We ran LDA on Ti_Bi in GeBi2Se4 (No. 166) (1 in every 8 substituted) (remark: doubtful: the moment doesn't fit the electron count, so bands are partly filled on this k-mesh) and found that its computed widest gap near the Fermi level is 0.636 eV and its computed gap between filled and empty levels is 0.000 eV.
When neutral V_Na (site 2 of 2) in Na3BrI2 (No. 71) (30 atoms/cell) is calculated with r2SCAN (remark: doubtful: the moment doesn't fit the electron count, so bands are partly filled on this k-mesh), the computed widest gap near the Fermi level is 4.414 eV and the computed gap between filled and empty levels is 0.000 eV.